Computed values

- LiAg2TaSe4 in C2: r2SCAN ΔE vs. P-42m order 193.5 meV atom⁻¹
- MgAl2Se4 in Ima2, Ima2 order: PET-OMat-S (machine-learned potential) ΔE vs. P-42m order 28.24 meV atom⁻¹